Simulation summary

Q: What does r2SCAN give for Ni3Ir (space group Pm-3m)?
A: The average Bader charge of Ni is 0.19 e and the average Bader charge of Ir is -0.56 e.

Q: What does r2SCAN give for orthorhombic MgAgCd2 (space group Pmmn, No. 59)?
A: The C_abs/V of a small sphere in water (400–700 nm) is 8.1 μm²/μm³ and the C_abs/V of a small sphere in water (700–1350 nm) is 4.0 μm²/μm³.

Task: estimate the r2SCAN+rVV10 result for tetragonal La2InBi4 (space group P-4m2, No. 115).
Answer: Im ε_inter at ħω = 0.5 eV 31, Im ε_inter at ħω = 0.75 eV 16, Im ε_inter at ħω = 1 eV 15, Im ε_inter at ħω = 1.25 eV 16, Im ε_inter at ħω = 1.5 eV 16 and Im ε_inter at ħω = 2 eV 20

Q: What does r2SCAN+U give for NiAu2GaO6 (space group C2/c)?
A: The absolute value of eQV_zz/h at the gallium nucleus is 32.6 MHz and the position of the highest-frequency peak in the gallium NQR spectrum is 17.1 MHz.

Q: What does r2SCAN give for orthorhombic RhCuAuZn (space group Pmmm, No. 47)?
A: The average Bader charge of Rh is -0.30 e, the average Bader charge of Cu is 0.26 e, the average Bader charge of Au is -0.51 e and the average Bader charge of Zn is 0.55 e.

Q: What does r2SCAN+rVV10 shifted to the HSE06 gap give for C18H14OS2 (space group P-1)?
A: The refractive index n (λ → ∞) is 1.93, the high-frequency dielectric constant ε∞ is 3.72, the 589 nm refractive index is 2.04, the zero-frequency electronic birefringence Δn(0) is 0.413, the double refraction for 589 nm light is 0.565 and the Abbe number is 9.3.

Q: What does r2SCAN give for trigonal NbMo3Ga2C2 (space group P3m1, No. 156)?
A: The electron occupation of the 4p subshell per gallium atom is 2.1, the centre of gravity of the occupied Ga 4p states with respect to the Fermi energy is -3.51 eV, the electron occupation of the 2p subshell per carbon atom is 3.1 and the centre of gravity of the occupied C 2p states with respect to the Fermi energy is -5.56 eV.

Q: What does r2SCAN give for hexagonal BaIn2Sn3 (space group P6/mmm, No. 191)?
A: The reflectance at 450 nm is 72 %, the reflectance at 550 nm is 75 %, the reflectance at 633 nm is 77 % and the reflectance at 650 nm is 77 %.

Task: estimate the r2SCAN+U result for triclinic CoP4O12 (space group P-1, No. 2).
Answer: hole effective mass at 16° from [11−1] 6.1 m_e, hole effective mass at 12° from [111] 12 m_e and hole effective mass at 12° from [1−10] 42 m_e

Task: estimate the r2SCAN result for trigonal Sr2Cu7Al12 (space group P-3, No. 147).
Answer: Sr-4d N(EF) per eV per Sr atom 0.33, Cu-3d N(EF) per eV per Cu atom 0.070 and Al-3p N(EF) per eV per Al atom 0.30

Q: What does r2SCAN+rVV10 shifted to the HSE06 gap give for C10H10Li2O8S2 (space group P21/c)?
A: The real part of the refractive index for E ∥ c at 589 nm is 1.61, the RI (589 nm, ⊥ bc plane) is 1.87 and the refractive index for 589 nm light polarised parallel to the b-axis is 1.91.

Task: estimate the r2SCAN result for V5SiC2 (space group I4/mcm).
Answer: C_abs/V of a small sphere in water (400–700 nm) 13 μm²/μm³ and C_abs/V of a small sphere in water (700–1350 nm) 4.1 μm²/μm³